1. YAuO (P4/nmm, tetragonal), yttrium-site lanthanum (La_{Y}), 1 in 8: WC (remark: doubtful: it includes the strain energy of another functional's geometry) substitution energy 0.4 eV
2. V5MoSi2 (P-4m2, tetragonal), vanadium-site titanium (Ti_{V}) (site 1 of 2), 1 in 20: DFT-PBEsol substitution energy 0.3 eV
3. La4PdAg3 (P4/mmm, tetragonal), palladium-site cadmium (Cd_{Pd}), 1 in 4: MACE-MPA-0 (machine-learned potential) substitution energy 1.0 eV
4. Y2PdAs2 (P63mc, hexagonal), palladium-site platinum (Pt_{Pd}), 1 in 8: hybrid DFT (HSE06) substitution energy -0.1 eV
5. cubic BAs (F-43m), Co substituting for B, 1 in 27: DFT (r2SCAN) substitution energy 1.9 eV
6. Pb2SeTe (R3m, rhombohedral), selenium-site antimony (Sb_{Se}), 1 in 7: SCAN (remark: doubtful: it includes the strain energy of another functional's geometry) substitution energy 1.7 eV
7. 1T-SiTe2 (P-3m1), Ru substituting for Si, 1 in 9: OFR2 (remark: doubtful: it includes the strain energy of another functional's geometry) substitution energy -1.1 eV
8. Ir5Sn7 (I4mm, tetragonal), tin-site antimony (Sb_{Sn}) (site 2 of 3), 1 in 21: hybrid DFT (HSE06) (remark: doubtful: it includes the strain energy of another functional's geometry) substitution energy 0.0 eV
9. CrTi3C2N2 (P4mm, tetragonal), carbon-site boron (B_{C}) (next to 1 Cr and 5 Ti), 1 in 8: hybrid DFT (HSE06) (remark: doubtful: the cell isn't fully relaxed) substitution energy 1.0 eV
10. Ca2AgZn3Sn4 (C222), Ge substituting for Sn (site 2 of 3), 1 in 12: r2SCAN+SOC (remark: doubtful: it includes the strain energy of another functional's geometry) substitution energy 0.0 eV
11. Co2FeSi (Fm-3m), As substituting for Fe, 1 in 8: BEEF-vdW (remark: doubtful: it includes the strain energy of another functional's geometry) substitution energy 1.6 eV
12. In5AlSb6 (P-4m2, tetragonal), antimony-site arsenic (As_{Sb}) (site 2 of 3), 1 in 24: DFT (r2SCAN) substitution energy -0.2 eV
13. CsLiHgTe2 (I-4m2), Mn substituting for Li, 1 in 5: DFT-PBEsol substitution energy 2.6 eV
14. Hf3Ta2NbC6 (P3m1, trigonal), tantalum-site vanadium (site 1 of 2), 1 in 6: PET-OMat-S (machine-learned potential) substitution energy 0.8 eV
15. Mn3Ir5 (Cmmm, orthorhombic), manganese-site cobalt (Co_{Mn}) (next to 10 Ir and 2 Mn), 1 in 12: SevenNet-l3i5 (machine-learned potential) substitution energy 0.8 eV
16. Hf2Se3Te (Pm, monoclinic), selenium-site bismuth (Bi_{Se}) (site 2 of 3), 1 in 12: mBEEF (remark: doubtful: it includes the strain energy of another functional's geometry) substitution energy 2.8 eV
17. Y2CoS2Te2O14 (P-1), Hf substituting for Y, 1 in 4: DFT-PBEsol substitution energy 1.5 eV
18. Ca4BiTe2Br (I4/mmm, tetragonal), bismuth-site arsenic (As_{Bi}), 1 in 5: PBEsol+D3(BJ) (remark: doubtful: it includes the strain energy of another functional's geometry) substitution energy -0.9 eV
19. Ca2Pt7GaP3 (F222, orthorhombic), phosphorus-site selenium (Se_{P}) (4-fold site), 1 in 12: r2SCAN+SOC (remark: doubtful: it includes the strain energy of another functional's geometry) substitution energy 0.8 eV
20. barium nickelate (BaNiO3) (P63mc, hexagonal), nickel-site arsenic (As_{Ni}), 1 in 6: DFT-PBEsol substitution energy -1.5 eV
21. c-zirconium(IV) nitride (I-43d, cubic), zirconium-site lead (Pb_{Zr}), 1 in 12: DFT (LDA) (remark: doubtful: it includes the strain energy of another functional's geometry) substitution energy 7.8 eV
22. HfSTe (P-3m1, trigonal), tellurium-site bismuth (Bi_{Te}), 1 in 8: HSE06+D3(BJ) (remark: doubtful) substitution energy 1.7 eV
23. Zr2Ti2VN5 (R3m, rhombohedral), nitrogen-site sulfur (S_{N}) (next to 3 V and 3 Zr), 1 in 20: DFT-PBEsol substitution energy 1.5 eV
24. CaPd12Sn3 (P4/mmm, tetragonal), tin-site antimony (Sb_{Sn}) (site 2 of 2), 1 in 6: PET-MAD-S 1.6 (machine-learned potential) substitution energy 0.3 eV